Calculated properties

Compound	System	Method	Remark	ETS relative to the separated reactants [eV]	Ea from the adsorbed state [eV]	Increase in TS energy caused by the inhibitor, relative to the uninhibited surface, each at its best site [eV]
bare Ru(0001)	reaction Ru(acac)3 → Ru(acac)2* + acac* (Ru(acac)3 = tris(acetylacetonato)ruthenium) at a full inhibitor layer of acetic acid (bound by AcOH → C2H3O2* + ½ H2; 7.6 per nm²), less one molecule per cell,, 1.57 nm² cell	optB88-vdW//r2SCAN+rVV10	not checked against measurements; a surface atom is drawn up, over an unknown barrier; from a constrained structure, not a true saddle	4.87	6.25	7.78
a-Si3N4 with 4.3 NH2/nm² and 4.3 NH/nm²	reaction Mo(CO)6 → Mo(CO)5* + CO at a full inhibitor layer of octylphosphonic acid (bound by OctPO3H2 + NH2* → PC8H18O3* + NH3; 4.3 per nm²), less one molecule per cell,, 1.16 nm² of surface per supercell	HSE06-D3(BJ)//r2SCAN+rVV10	not checked against measurements; a structure isn't fully relaxed; from a constrained structure, not a true saddle; its edge-sharing tetrahedra may be unusually reactive; one patch of a glass that a learned potential made; the reference layer relaxed to a lower form; the slab has a lower form	5.67	6.20	5.18